At the HSE06 on r2SCAN geometries level, a recoiling O atom in silica (α-quartz form, 0 K, 180-atom system, one knock-on event transferring 17.2 eV in the [1 -0.75 -0.25 0.2] direction to an atom with 2 bonded Si neighbours, aimed 66° away from one, initial line of flight missing the O site 3.0 Å ahead by 1.4 Å) (remark: not checked against measurements) shows a total formation energy of the relaxed residual defects of 7.92 eV. According to r²SCAN, near-interfacial V_O defect containing 2 added H atoms, a-Al2O3 on a-In3GaZn2O8 (at a depth of 6.7 Å in amorphous In3GaZn2O8 from interface 2) (remark: one site in one model; the defect moves or rebonds away from this site; a lower structure may be missing; the passivant doesn't stay bonded at the defect; not checked against measurements) has an EB (positive = exothermic binding) from 2 atomic H, same charge +2 on both sides of the reaction of 4.94 eV. According to CCSD(T) with measured sublimation enthalpies and rev-vdW-DF2's formation energy of the solid, the reaction Ni(Me-amd)2(g) + 2 SiH3N(CH3)2(g) → NiSi2(s) + 2 CH3NC(CH3)NCH2(g) + 2 CH3NCH2(g) + 5 H2(g) (Me-amd: N,N'-dimethylacetamidinate) has a ΔrH(298 K) of 2.96 eV. At the optB88-vdW//r2SCAN+rVV10 level, isopropoxodimethylaluminium adsorbed on a full inhibitor layer of bis(dimethylamino)dimethylsilane (bound by SiMe2(NMe2)2 + H* → SiC4H12N* + C2H7N; 1.8 per nm²) on amorphous Al2O3 with 7.2 OH/nm² (1.11 nm² surface unit cell) (remark: not checked against measurements; one patch of a glass that a learned potential made; the slab has a lower form) shows an adsorption energy for molecular (undissociated) adsorption, negative if favorable of -1.98 eV. According to r²SCAN, an O atom (bonded to 1 Ga and 2 Zn at 1.81 to 1.92 Å) (the lower in coupling of 2 such) in low-density amorphous InGaZnO4 (4.75 g/cm³) (quenched structure 4, no defects) (remark: such values missed their lab check; a learned potential made the glass) has a ¹⁷O quadrupole coupling constant (C_Q) of 3.92 MHz and a quadrupole asymmetry parameter η of 0.60. According to one-shot HSE06 on r2SCAN+rVV10 orbitals and geometries, a free-standing (001) film of 6 cation layers cut from polar orthorhombic (Pca21) ZrO2 (polar axis c, 1×2 cell, with 2 × (OH⁻ added on the positive face and H⁺ added on the negative face), doped with 2 N for O and 1 O vacancy per 53 Å² cell, dopants in the outermost cation layer at the polarization's positive face) (remark: not checked against measurements; includes a lasting rearrangement of the host) has a solution energy with NH3 consumed and H2O released of 1.907 eV per N. At the ωB97X-D3(BJ) level, gaseous AlMe2(CH2SiMe3)⁻ (doublet, anion of: dimethyl(trimethylsilylmethyl)aluminium) (remark: the ion is at best metastable) shows a vibrational zero-point energy of 5.661 eV. At the ωB97M-V//ωB97X-D3(BJ) level, the gas-phase dissociation PdH(acac)⁺ (rearranged) → PdH + acac⁺ (rearranged) (acac: acetylacetonato) (remark: not checked against measurements) shows a dissociation energy (T = 0 K) of 4.23 eV.